First-principles data

Nb7B4C4 in Immm, orthorhombic, structure optimized with r2SCAN, axes chosen so that c > b > a by DFT (PBEsol) → ρ₀λ product along a (constant mean free path approximation) 13.9 ×10⁻¹⁶ Ω m², ρ₀λ product along b (constant mean free path approximation) 16.6 ×10⁻¹⁶ Ω m², ρλ along the c axis at constant λ 59.2 ×10⁻¹⁶ Ω m², ρ·λ (constant-MFP model, with ρ taken as 3/Tr σ) 20.1 ×10⁻¹⁶ Ω m²